Calculated properties

formula, symmetry, system, method, theoretical band gap Eg [eV]
NbWTe4, -, "ultrathin sheet, +2% uniaxial strain along a shortest lattice vector", revPBE, 0.00
InY2AlN4, "P3m1, #156", -1% biaxial strain in the (0001) plane, HSE06@PBE, 2.13